Simulation summary

monoclinic HfZr5C6 (C2/m, No. 12) | revTPSS | mean atomic volume 12.8 Å^3/atom
cubic Zr3Al3C (Fd-3m, No. 227) | r2SCAN | mean atomic volume 17.0 Å^3/atom